DFT results

PBE0-D3(BJ) gives the gas-phase reaction BMe2(O2CH) → BMe2 + O2CH a r(B-O), leaving ligand, reactant geometry of 1.631 Å, a Σ(Wiberg-Mayer bond orders) to the leaving ligand of 1.19, a Q_Bader(L), L = leaving ligand, reactant geometry of -0.79 e and a vertical bond dissociation energy, electronic energy only of 565 kJ/mol. PBE0-D3(BJ) predicts that the gas-phase reaction BMe2(OSiMe3) → BMe2 + OSiMe3 has a r(B-O), leaving ligand, reactant geometry of 1.359 Å, a Σ(Wiberg-Mayer bond orders) to the leaving ligand of 1.20, a relaxed force constant of the dissociating bond of 615 N/m, a Q_Bader(L), L = leaving ligand, reactant geometry of -0.79 e and a vertical bond dissociation energy, electronic energy only of 626 kJ/mol.